First-principles data

3C-SiC (space group F-43m) doped with 1.8×10²¹ cm⁻³ Te occupying 3.7% of the C sites, periodic neutral impurities, r2SCAN lattice of the undoped host, spin-orbit coupling neglected by r2SCAN (remark: not checked against measurements; its carriers just fill a band of the ordered array, and might be free in a random alloy) => EV(doped) − EV(undoped) with the host cores aligned 0.187 eV, spectral weight PKm(k) of the valence band edge state 70 %, Te character at the top of the valence band 22 %, dopant-induced CB edge shift (host-core reference) -0.357 eV, fraction of spectral weight preserved at the conduction band edge 91 %, Te contribution to the conduction band minimum 4.8 %
Sn-doped Si3Ge (P-4m2, 2.08% of Si sites substituted, 7.5×10²⁰ cm⁻³), ordered alloy, periodic array of neutral dopants, site beside 2 Si and 2 Ge, at the undoped r2SCAN lattice, site symmetry mm2, no spin-orbit coupling by TASK on r²SCAN geometries (remark: not checked against measurements; another form is close in energy, and other methods may prefer it) => EV(doped) − EV(undoped) with the host cores aligned 0.030 eV, spectral weight PKm(k) of the valence band edge state 98 %, Sn character at the top of the valence band 3.3 %, dopant-induced CB edge shift (host-core reference) 0.005 eV, fraction of spectral weight preserved at the conduction band edge 98 %, Sn contribution to the conduction band minimum 1.7 %
SiGe (F-43m) at a substitutional C doping level of 8.7×10²⁰ cm⁻³ (Si-site dopant fraction x = 3.7%), ordered alloy, neutral dopants in a periodic supercell, undoped r2SCAN lattice parameters, without SOC by HSE06 on r²SCAN geometries (remark: not checked against measurements) => EV(doped) − EV(undoped) with the host cores aligned -0.004 eV, spectral weight PKm(k) of the valence band edge state 97 %, C character at the top of the valence band 1.4 %, dopant-induced CB edge shift (host-core reference) -0.006 eV, fraction of spectral weight preserved at the conduction band edge 85 %, C contribution to the conduction band minimum 4.5 %
GaAs (F-43m) with 6.25% of the Ga atoms replaced by Mg (1.4×10²¹ cm⁻³), periodic neutral impurities, r2SCAN lattice of the undoped host, spin-orbit coupling neglected by TASK on r²SCAN geometries (remark: not checked against measurements) => EV(doped) − EV(undoped) with the host cores aligned 0.093 eV, spectral weight PKm(k) of the valence band edge state 97 %, Mg character at the top of the valence band 0.6 %, dopant-induced CB edge shift (host-core reference) 0.197 eV, fraction of spectral weight preserved at the conduction band edge 90 %, Mg contribution to the conduction band minimum 0.2 %
monoclinic β-Ga2O3 (C2/m) with 4.17% of the Ga atoms replaced by Sc (1.6×10²¹ cm⁻³), neutral dopant in a periodic supercell, site coordinated by 6 O, undoped r2SCAN lattice parameters, Cs site symmetry, without SOC by r2SCAN (remark: not checked against measurements) => EV(doped) − EV(undoped) with the host cores aligned -0.018 eV, spectral weight PKm(k) of the valence band edge state 99 %, Sc character at the top of the valence band 0.1 %, dopant-induced CB edge shift (host-core reference) 0.142 eV, fraction of spectral weight preserved at the conduction band edge 96 %, Sc contribution to the conduction band minimum 0.7 %
R3m InGaZnO4 with 11.1% of the Zn atoms replaced by Sn (1.4×10²¹ cm⁻³), gallium and zinc occupying different crystal layers, neutral dopant superlattice, r2SCAN cell parameters of the undoped host, SOC excluded by r2SCAN (remark: not checked against measurements; its carriers just fill a band of the ordered array, and might be free in a random alloy) => EV(doped) − EV(undoped) with the host cores aligned -0.157 eV, spectral weight PKm(k) of the valence band edge state 85 %, Sn character at the top of the valence band 0.2 %, dopant-induced CB edge shift (host-core reference) -0.320 eV, fraction of spectral weight preserved at the conduction band edge 90 %, Sn contribution to the conduction band minimum 7.6 %
monoclinic β-Ga2O3 (C2/m) with 4.17% of the Ga atoms replaced by Zr (1.6×10²¹ cm⁻³), neutral dopant in a periodic supercell, site coordinated by 6 O, undoped r2SCAN lattice parameters, Cs site symmetry, without SOC by TASK on r²SCAN geometries (remark: not checked against measurements) => EV(doped) − EV(undoped) with the host cores aligned -0.073 eV, spectral weight PKm(k) of the valence band edge state 93 %, Zr character at the top of the valence band 0.0 %, dopant-induced CB edge shift (host-core reference) 0.021 eV, fraction of spectral weight preserved at the conduction band edge 96 %, Zr contribution to the conduction band minimum 0.8 %
c-Ge (Fd-3m) at a substitutional Al doping level of 8.1×10²⁰ cm⁻³ (atomic fraction 1.85%), neutral dopants arranged periodically, fixed undoped r2SCAN cell, without spin-orbit interaction, Ec evaluated at L by r2SCAN (remark: not checked against measurements) => EV(doped) − EV(undoped) with the host cores aligned 0.087 eV, spectral weight PKm(k) of the valence band edge state 97 %, Al character at the top of the valence band 1.7 %, dopant-induced CB edge shift (host-core reference) 0.076 eV, fraction of spectral weight preserved at the conduction band edge 97 %, Al contribution to the conduction band minimum 0.5 %
β-Ga2O3:Sb (C2/m, [Sb] = 6.3×10²⁰ cm⁻³, on 1.67% of Ga sites), neutral dopant in a periodic supercell, site coordinated by 6 O, undoped r2SCAN lattice parameters, Cs site symmetry, without SOC by LAK on r²SCAN geometries (remark: not checked against measurements; another form is close in energy, and other methods may prefer it) => EV(doped) − EV(undoped) with the host cores aligned -0.013 eV, spectral weight PKm(k) of the valence band edge state 98 %, Sb character at the top of the valence band 0.1 %
Si (Fd-3m) with Ga on 1.56% of the Si sites (7.7×10²⁰ cm⁻³), periodic array of neutral dopants, at the undoped r2SCAN lattice, no spin-orbit coupling by HSE06 on r²SCAN geometries (remark: not checked against measurements) => EV(doped) − EV(undoped) with the host cores aligned 0.155 eV, spectral weight PKm(k) of the valence band edge state 94 %, Ga character at the top of the valence band 5.5 %, dopant-induced CB edge shift (host-core reference) 0.057 eV, fraction of spectral weight preserved at the conduction band edge 99 %, Ga contribution to the conduction band minimum 1.4 %
R3m InGaZnO4 with 11.1% of the Ga atoms replaced by Nb (1.4×10²¹ cm⁻³), layered Ga/Zn ordering, periodically repeated neutral impurities of Cs symmetry, r2SCAN lattice of the pure host crystal, spin-orbit coupling not included by HSE06 on r²SCAN geometries (remark: not checked against measurements; another form is close in energy, and other methods may prefer it) => EV(doped) − EV(undoped) with the host cores aligned -0.061 eV, spectral weight PKm(k) of the valence band edge state 94 %, Nb character at the top of the valence band 0.3 %, valence band edge spin splitting (minority minus majority) 0.009 eV, dopant-induced CB edge shift (host-core reference) -0.087 eV, fraction of spectral weight preserved at the conduction band edge 96 %
SiGe (F-43m) with 6.25% of the Si atoms replaced by Al (1.5×10²¹ cm⁻³), ordered alloy, neutral dopants in a periodic supercell, undoped r2SCAN lattice parameters, without SOC by TASK on r²SCAN geometries (remark: not checked against measurements) => EV(doped) − EV(undoped) with the host cores aligned 0.176 eV, spectral weight PKm(k) of the valence band edge state 96 %, Al character at the top of the valence band 2.9 %, dopant-induced CB edge shift (host-core reference) 0.104 eV, fraction of spectral weight preserved at the conduction band edge 98 %, Al contribution to the conduction band minimum 1.6 %